Simulation summary

Within HSE06 hybrid DFT, a free-standing 2D crystal of AlCl₃ in C2/m (1-layer-thick film) is found to have an ionization energy of 8.87 eV. Within r²SCAN+D3(BJ), a two-dimensional (2D) nanosheet of BiSbSeTe$_2$ in P2/m (1-layer slab) is found to have an ionization energy of 5.29 eV.